Calculated properties

Within DFT (r2SCAN), diffusion of Sn along the Σ3 (111) symmetric tilt grain boundary with a [1-10] tilt axis in bcc Mo (remark: this method missed its lab check) is found to have an energy of the segregated solute minus that at its most stable site in bulk Mo of -1.12 eV.